Simulation summary

The (110) surface of AuInSn (F-43m) (4.7 Å film) was studied in DFT-PBEsol (remark: doubtful), where its DOS within ~0.2 eV of E_F equals 0.589 states/eV per atom.
Within rVV10, a sheet of TiSnSe4 (C2/m) (2 layers) is found to have a DOS within ~0.2 eV of E_F of 0.256 states/eV per atom.